{"compound": "H-terminated Si(100)-(2×1), one H per dimer atom", "system": "etch step (*Si)2(*SiH)SiF + H2O(g) → (*Si)2SiF(OH) + *SiH2 (H2O breaking the Si-Si dimer bond), 1.18 nm² supercell", "method": "ωB97M-V//r2SCAN+rVV10 with a CCSD(T) cluster correction", "remark": "r2SCAN+rVV10 missed its lab check on barriers", "reaction barrier with respect to the adsorbed reactant [eV]": 1.26, "saddle-point energy relative to the separated reactants [eV]": 0.98, "transition-state energy relative to the final state, E_TS − E_FS [eV]": 2.15, "overall energy barrier (largest energy rise from any state to any later state) [eV]": 1.26}
{"compound": "a-SiO2, surface OH number density = 4.1 per nm²", "system": "etch step (*O)3Si(OH) + H2O(g) → (*O)2Si(OH)2 + *OH (H2O breaking the Si-O back bond), 1.45 nm² cell, Si site starting with 1.59, 1.61, 1.64 and 1.65 Å bonds to O", "method": "r2SCAN+rVV10", "remark": "this method missed its lab check on barriers; a higher saddle may lie on the way; one patch of a glass that a learned potential made; one site of one small amorphous model; the surface is metastable, as it has a lower form", "reaction barrier with respect to the adsorbed reactant [eV]": 1.60, "saddle-point energy relative to the separated reactants [eV]": 0.85, "transition-state energy relative to the final state, E_TS − E_FS [eV]": 1.97}
{"compound": "Si0.5Ge0.5(100)-(2×1) with one Cl per dimer atom", "system": "etch step (*Si)SiCl3 + HCl(g) → *SiH + SiCl4(g) (HCl breaking the last Si-Si back bond; once the site has reacted with 2 Cl2), 1.22 nm² supercell", "method": "r2SCAN+rVV10", "remark": "this method missed its lab check on barriers; a barrierless path may exist; a higher saddle may lie on the way; includes the strain of a crowded layer; one random arrangement of the alloy; other bonds change too; the saddle covers only a later part of the step", "activation energy from the initial state [eV]": 0.90, "saddle-point energy relative to the separated reactants [eV]": -0.29}
{"compound": "clean monoclinic HfO2(-111)", "system": "reaction MoCl5 → MoCl4* + Cl* (dissociative adsorption), 1.31 nm² supercell", "method": "HSE06-D3(BJ)//r2SCAN+rVV10", "remark": "r2SCAN+rVV10 missed its lab check on barriers", "activation energy with respect to the adsorbed reactant [eV]": 0.16, "ΔE_TS with reactants at infinite separation as reference [eV]": -3.65, "reverse barrier height E_b,rev [eV]": 0.47}
{"compound": "hydroxylated (111) surface of bixbyite-type In2O3, bearing 3.4 bridging OH groups per square nanometre", "system": "reaction O-H* + MoO2Cl2 → O-MoO2Cl* + HCl (first ligand exchange), 1.78 nm² supercell", "method": "ωB97M-V//r2SCAN+rVV10", "remark": "r2SCAN+rVV10 missed its lab check on barriers; a more strongly bound state lies off this path", "activation energy with respect to the adsorbed reactant [eV]": 0.78, "energetic span δE, max(E_j − E_i) with state j after state i, desorption included [eV]": 0.83}
{"compound": "H-covered 4H-SiC(000-1) surface with steps one bilayer high", "system": "reaction SiH2(g) + H* → SiH3* (insertion in a surface bond) at a surface Si atom at a step's edge, 2.62 nm² supercell", "method": "rev-vdW-DF2//r2SCAN+rVV10", "remark": "not checked against measurements", "activation energy with respect to the adsorbed reactant [eV]": 0.23, "reverse barrier height E_b,rev [eV]": 1.54}
{"compound": "bare TiN(100)", "system": "reaction [C5H4N]* + Ru(EtCp)2 → EtCp* + [C5H4N]Ru(EtCp)* (Ru(EtCp)2 = bis(ethylcyclopentadienyl)ruthenium) at a full inhibitor layer of pyridine (bound by pyridine → C5H4N* + ½ H2; 4.5 per nm²), less one molecule per cell,, 1.78 nm² cell", "method": "optB88-vdW//r2SCAN+rVV10", "remark": "not checked against measurements; a structure isn't fully relaxed; from a constrained structure, not a true saddle; its electronic state is in doubt", "energy barrier with respect to the adsorbed state [eV]": 5.96}
{"compound": "amorphous Si3N4 with 4.3 NH2 and 4.3 NH per nm², carrying the product of Ru(tmm)(CO)3 → Ru(tmm)(CO)2* + CO", "system": "reaction Ru(tmm)(CO)2* + H2 → RuH(CO)2(tmm·H)* (and then RuC6H8O2 leaves to the gas), surface cell area 1.16 nm²", "method": "HSE06-D3(BJ)//r2SCAN+rVV10", "remark": "not checked against measurements; its edge-sharing tetrahedra may be unusually reactive; one patch of a glass that a learned potential made; the slab has a lower form", "energy barrier with respect to the adsorbed state [eV]": 1.06, "ΔE‡ relative to the separated reactants [eV]": 0.95, "energy of the adsorbed products relative to the separated reactants, with surface annealing [eV]": -0.28, "overall energy change from isolated reactants to isolated products (with annealing of the surface) [eV]": 0.43, "desorption energy of the gaseous by-product [eV]": 0.71}